DFT results

Formula & Symmetry & System & Method & Strain energy per atom [meV atom⁻¹] & σ (uniaxial, tension positive) [GPa] \\
\hline
Pb2NbTiO6 & P4/mmm & +3% uniaxial strain along [110], other dimensions held & MACE-MPA-0 (machine-learned potential) & 9.040 & 7.077 \\